1. pristine (110) facet of AlAs, reaction PH2C(CH3)3(g) → PHC(CH3)3* + H* (dissociative adsorption; PHC(CH3)3 goes to the Al atom and H to the As atom) at two bonded surface atoms (bare Al and bare As), A_cell = 1.36 nm²: RPBE//r2SCAN+rVV10 (remark: not checked against measurements) adsorption energy E_ads of the reactant (negative = exothermic) -0.50 eV, reaction energy relative to the separated reactants 0.30 eV
2. wurtzite-structure AlN with 33.3% of its cation sites occupied by Y, (0001) epitaxial film, +2% biaxial strain, alloy modeled by one Al₃₂Y₁₆N₄₈ SQS, polarization reversal of 48 formula units along the lowest path found without constraints: r2SCAN+rVV10 (remark: not checked against measurements) energy barrier to polarisation reversal, ΔEb 34.5 meV per formula unit
3. HfZrO4 in Pc, C on O's site next to Y on Zr's site, polar orthorhombic phase, Hf and Zr in alternate (001) planes, charge +1, at a 3-fold site of O, C1 symmetry, local vibrational mode: the only one: r2SCAN meta-GGA (remark: its lab check passed, but had no case like this) Δω_harm (¹²C→¹³C at defect C) -26.0 cm-1
4. A-La₂O₃, interstitial hydrogen atom complexed with a zirconium substitutional on lanthanum, charge +1, spin 1/2, about C1 symmetry, nucleus: Zr with 5 O at 2.05 to 2.22 Å and 1 H at 2.42 Å, part of the defect, 2.42 Å from the atom with the most spin: PBEsol on HSE06 geometries (remark: not checked against measurements; this charge is never the stable one) quadrupole interaction constant eQV_zz/h for zirconium-91 -45.0 MHz
5. La₂Si₂O₇ in non-crystalline form, reaction La-O + HCl → La-Cl + H-O of one molecule with one La-O bond, 2.41 Å reactive La–O bond, one picked for a low TS, attacked La: 7 O neighbours, leaving-group O: 1 Si and 2 La neighbours at 97° and 121° to the bond, product state: r2SCAN+rVV10 (remark: a learned potential made the glass; other bonds change too; the molecule falls apart with no barrier; the attacked bond doesn't fully break) distance of the departing oxygen atom from the attacked lanthanum atom 2.71 Å, interatomic distance from the attacked La center to the Cl of the reacting molecule 3.34 Å, distance of the transferred hydrogen atom from the molecule's chlorine atom 2.09 Å, O(leaving)–H(transferred) distance 0.99 Å
6. bare m-HfO₂(1̄11) surface, surface Hf atom (bonded to H and 6 O; 0.9 Å below the adsorbate-free surface's top heavy atom; one of 2 alike) beside intact adsorbed SiH4, adsorbate coverage of 0.76 per nm²: PBEsol ΔSCF on r2SCAN+rVV10 geometries (remark: its lab check passed, but had no case like this; its calibration, in a metal, may not carry over; at best metastable, as a reacted form is lower; less sure for a transition metal in a compound) Hf 4f7/2 binding energy (referenced to the vacuum level of the adsorbate-free surface, calibrated to one measured line) 21.13 eV
7. the gas-phase ligand exchange HfH3(CH3O) + AlH3 → HfH4 + AlH2(CH3O): ωB97X-D3(BJ) molar activation entropy from infinitely separated reactants along the singlet reaction path at 1 bar and 298 K -151.2 J/(mol K), ZPE(TS) − ΣZPE(isolated reactants) for the singlet path 13.6 kJ/mol
8. amorphous 5:1:6 indium-gallium-zinc oxide, In atom (with a share of the trapped electrons; neighbours O at 2.11, 2.14, 2.23 and 2.51 Å; nearest metal Zn at 2.83 Å; 1.56 Å from the defect) at an O vacancy with one H 3.3 Å away (charge -1; as H on metal; the missing O was bonded to 2 In and 2 Zn; the metals nearest to the vacant site are In at 1.6 Å, Zn at 1.8 Å, Zn at 2.0 Å, Zn at 2.3 Å and Zn at 3.6 Å): LAK ΔSCF on r2SCAN geometries (remark: not checked against measurements; a learned potential made the glass; it may ionize in a larger cell; metals trap two of the electrons, and in HSE06 such forms are almost never as stable as charge +1; without the cell's charged background, about 0.2 eV higher per unit of positive charge) EB(In 3d) − ⟨EB(In 3d, defect-free film)⟩ -0.36 eV